[ωB97X-D3(BJ)] gaseous TaCl5(NHMe2), name: pentachloro(dimethylamine)tantalum: largest Cl-Ta-N angle = 174 degrees
[ωB97X-D3(BJ)] gaseous TaCl4(NH2)⁺, doublet, cation of: amidotetrachlorotantalum: largest Cl-Ta-N angle = 176 degrees
[ωB97X-D3(BJ)] gaseous TaCl4(NHtBu), name: (tert-butylamido)tetrachlorotantalum: largest Cl-Ta-N angle = 113 degrees
[ωB97X-D3(BJ)] gaseous TaCl5(NMe3)⁻, doublet, anion of: pentachloro(trimethylamine)tantalum: largest Cl-Ta-N angle = 175 degrees
[ωB97X-D3(BJ)] gaseous TaCl4(NH2), name: amidotetrachlorotantalum: largest Cl-Ta-N angle = 120 degrees
[ωB97X-D3(BJ)] gaseous TaCl4(NMe2), name: tetrachloro(dimethylamido)tantalum: largest Cl-Ta-N angle = 110 degrees
[ωB97X-D3(BJ)] gaseous TaCl5(NH3)⁺, doublet, cation of: amminepentachlorotantalum: largest Cl-Ta-N angle = 175 degrees
[ωB97X-D3(BJ)] gaseous TaCl4(NSi2H6)⁻, doublet, anion of: tetrachloro(disilylamido)tantalum: largest Cl-Ta-N angle = 120 degrees
[ωB97X-D3(BJ)] gaseous TaCl5(py)⁻, doublet, anion of: pentachloro(pyridine)tantalum: largest Cl-Ta-N angle = 180 degrees